DFT results

According to r²SCAN, the 12 O atoms (those within 4 Å of the defect) at interstitial H (charge -1; as H on metal; nearest metals Zn at 1.8 Å, In at 1.8 Å, Zn at 3.2 Å, Ga at 3.4 Å and Ga at 3.7 Å) in amorphous In-Ga-Zn oxide (In:Ga:Zn = 4:1:1) (remark: not checked against measurements; a learned potential made the glass; usually not the lowest form at this charge; includes a lasting rearrangement of the glass; without the cell's charged background, about 0.2 eV higher per unit of positive charge) has an average O 1s XPS binding-energy shift (initial-state approximation, referenced to the same atoms without the defect) of 0.06 eV.
According to r²SCAN, the 12 O atoms (those within 4 Å of the defect) at an O vacancy (charge +2; the missing O was bonded to 2 Ga and 1 Zn; nearest metals Zn at 2.2 Å, In at 2.5 Å, Ga at 2.7 Å, Ga at 3.0 Å and Zn at 3.2 Å) in amorphous indium gallium zinc oxide with an atomic ratio of In:Ga:Zn = 2:3:1 (remark: not checked against measurements; a learned potential made the glass; without the cell's charged background, about 0.2 eV higher per unit of positive charge) has an average O 1s XPS binding-energy shift (initial-state approximation, referenced to the same atoms without the defect) of 0.11 eV.
According to r²SCAN, the 15 O atoms (those within 4 Å of the defect) at an O vacancy holding one H (charge -1; as H on metal; the missing O was bonded to 2 Ga and 1 Zn; nearest metals Ga at 1.4 Å, Zn at 1.8 Å, Ga at 2.2 Å, Ga at 3.1 Å and Ga at 3.2 Å) in amorphous Ga-Zn-O with Ga:Zn = 2:1 (remark: not checked against measurements; a learned potential made the glass; metals trap two of the electrons; without the cell's charged background, about 0.2 eV higher per unit of positive charge) has an average O 1s XPS binding-energy shift (initial-state approximation, referenced to the same atoms without the defect) of 0.00 eV.
According to r²SCAN, the 13 non-hydroxyl O atoms (those within 4 Å of the defect) at interstitial H (charge -1; as a hydroxyl; nearest metals Ga at 2.3 Å, Ga at 2.4 Å, In at 2.8 Å, In at 3.0 Å and In at 3.1 Å) in amorphous In-Ga oxide (In:Ga = 3:1) (remark: not checked against measurements; a learned potential made the glass; it may ionize in a larger cell; metals trap two of the electrons, and in HSE06 such forms are almost never as stable as charge +1; without the cell's charged background, about 0.2 eV higher per unit of positive charge) has an average O 1s XPS binding-energy shift (initial-state approximation, referenced to the same atoms without the defect) of -0.01 eV.
According to r²SCAN, the 11 non-hydroxyl O atoms (those within 4 Å of the defect) at interstitial H (charge -1; as a hydroxyl; nearest metals In at 2.6 Å, In at 2.6 Å, In at 2.6 Å, Ga at 2.7 Å and Zn at 2.9 Å) in amorphous indium gallium zinc oxide with an atomic ratio of In:Ga:Zn = 5:1:6 (remark: not checked against measurements; a learned potential made the glass; it may ionize in a larger cell; metals trap two of the electrons, and in HSE06 such forms are almost never as stable as charge +1; includes a lasting rearrangement of the glass; without the cell's charged background, about 0.2 eV higher per unit of positive charge) has an average O 1s XPS binding-energy shift (initial-state approximation, referenced to the same atoms without the defect) of 0.03 eV.
According to r²SCAN, the 12 O atoms (those within 4 Å of the defect) at interstitial H (charge -1; as H on metal; nearest metals Zn at 1.9 Å, Ga at 2.0 Å, In at 2.1 Å, In at 3.1 Å and In at 3.1 Å) in amorphous In-Ga-Zn oxide (In:Ga:Zn = 10:1:1) (remark: not checked against measurements; a learned potential made the glass; usually not the lowest form at this charge; without the cell's charged background, about 0.2 eV higher per unit of positive charge) has an average O 1s XPS binding-energy shift (initial-state approximation, referenced to the same atoms without the defect) of -0.10 eV.
At the r²SCAN level, the 96 O atoms in amorphous indium gallium zinc oxide with an atomic ratio of In:Ga:Zn = 1:3:2 (quenched, defect-free, sample ID 6) (remark: not checked against measurements; a learned potential made the glass) shows a site-averaged O 1s binding energy shift ΔE_B without final-state effects for the 21 atoms with a first coordination shell of 2 Ga and 1 Zn, relative to the overall O average of 0.04 eV, a site-averaged O 1s binding energy shift ΔE_B without final-state effects for the 7 atoms with a first coordination shell of 2 Ga and 2 Zn, relative to the overall O average of 0.45 eV, a site-averaged O 1s binding energy shift ΔE_B neglecting final-state effects for the 8 atoms with a first coordination shell of 3 Ga, relative to the overall O average of 0.04 eV, a site-averaged O 1s binding energy shift ΔE_B without final-state effects for the 4 atoms with a first coordination shell of 1 Ga and 2 Zn, relative to the overall O average of -0.27 eV, a site-averaged O 1s binding energy shift ΔE_B without final-state effects for the 4 atoms with a first coordination shell of 1 Ga and 3 Zn, relative to the overall O average of -0.12 eV and a site-averaged O 1s binding energy shift ΔE_B without final-state effects for the 3 atoms with a first coordination shell of 2 In and 2 Ga, relative to the overall O average of 0.25 eV.
At the r²SCAN level, the 12 O atoms (those within 4 Å of the defect) at an O vacancy holding one H (charge +1; as H on metal; the missing O was bonded to 1 Ga and 2 Zn; nearest metals Ga at 1.8 Å, Zn at 2.1 Å, Zn at 2.8 Å, Zn at 3.2 Å and Zn at 3.3 Å) in amorphous indium gallium zinc oxide with an atomic ratio of In:Ga:Zn = 1:1:4 (remark: not checked against measurements; a learned potential made the glass; without the cell's charged background, about 0.2 eV higher per unit of positive charge) shows an average O 1s XPS binding-energy shift (initial-state approximation, referenced to the same atoms without the defect) of 0.14 eV.
At the r²SCAN level, the 19 non-hydroxyl O atoms (those within 4 Å of the defect) at an O vacancy holding two H (charge +2; as one H on metal and a hydroxyl; the missing O was bonded to 2 Ga and 1 Zn; nearest metals Ga at 1.6 Å, Zn at 2.7 Å, Ga at 2.8 Å, Ga at 2.8 Å and Ga at 3.1 Å) in amorphous In-Ga-Zn oxide (In:Ga:Zn = 1:2:1) (remark: not checked against measurements; a learned potential made the glass; without the cell's charged background, about 0.2 eV higher per unit of positive charge) shows an average O 1s XPS binding-energy shift (initial-state approximation, referenced to the same atoms without the defect) of 0.18 eV.
At the r²SCAN level, the 11 O atoms (those within 4 Å of the defect) at interstitial H (charge -1; as H on metal; nearest metals In at 1.8 Å, Ga at 2.3 Å, Ga at 2.5 Å, In at 3.0 Å and In at 3.1 Å) in amorphous In-Ga-O with In:Ga = 1:2 (remark: not checked against measurements; a learned potential made the glass; usually not the lowest form at this charge; without the cell's charged background, about 0.2 eV higher per unit of positive charge) shows an average O 1s XPS binding-energy shift (initial-state approximation, referenced to the same atoms without the defect) of -0.20 eV.
According to r²SCAN, the 84 O atoms in amorphous Ga-Zn-O with Ga:Zn = 1:2 (quenched, defect-free, sample ID 4) (remark: not checked against measurements; a learned potential made the glass) has a site-averaged O 1s binding energy shift ΔE_B neglecting final-state effects for the 15 atoms with a first coordination shell of 4 Zn, relative to the overall O average of 0.05 eV.
At the r²SCAN level, the 13 O atoms (those within 4 Å of the defect) at interstitial H (charge -1; as H on metal; nearest metals In at 1.8 Å, In at 2.0 Å, In at 3.0 Å, In at 3.4 Å and Ga at 3.5 Å) in amorphous In-Ga oxide (In:Ga = 2:1) (remark: not checked against measurements; a learned potential made the glass; usually not the lowest form at this charge; includes a lasting rearrangement of the glass; without the cell's charged background, about 0.2 eV higher per unit of positive charge) shows an average O 1s XPS binding-energy shift (initial-state approximation, referenced to the same atoms without the defect) of -0.08 eV.